When gaseous LuBr (name: lutetium monobromide) is calculated with PBE0-D3(BJ)//ωB97X-D3(BJ) (remark: not checked against measurements; includes a large, rough spin-orbit shift), the VEA is 0.46 eV.
When trimethylchlorosilane (TMCS) adsorbed on clean Rh(111) (not dissociated, surface concentration 1.01E14 cm-2) is calculated with rev-vdW-DF2 (remark: at best metastable, as a reacted form is lower in r2SCAN+rVV10), the shortest Cl(adsorbate)-Rh(surface) bond length is 2.52 angstrom.
When yttrium-doped wurtzite Al0.83Sc0.17N (12.5% of cation sites) (0 GPa, Al34Sc8Y6N48 quasirandom supercell, single configuration) is calculated with r²SCAN, the open-circuit longitudinal sound velocity along the c axis is 8.68 km/s.
We ran transition-state theory on r2SCAN+rVV10 on the reaction Si-H* + SiMe3(NMe2) → Si-NMe2* + SiHMe3 (SiMe3(NMe2) = (dimethylamino)trimethylsilane) on Si(100)(2×1) saturated with one NH2/H pair per dimer (all NH2 on one side of the row) (1.18 nm² surface unit cell, gas-phase pressure of 10 Pa) (remark: this method missed its lab check on sticking probabilities; a higher saddle may lie on the way; an unconfirmed saddle; from a constrained structure, not a true saddle; with estimated vibrations) and found that its log10 of the site-normalized net reaction rate in s⁻¹ at 150 °C, with competing channels neglected is -15.9, its log10 of the site-normalized net reaction rate in s⁻¹ at 250 °C, with competing channels neglected is -13.6, its log10 of the site-normalized net reaction rate in s⁻¹ at 350 °C, with competing channels neglected is -12.0 and its log10 of the site-normalized net reaction rate in s⁻¹ at 450 °C, with competing channels neglected is -10.8.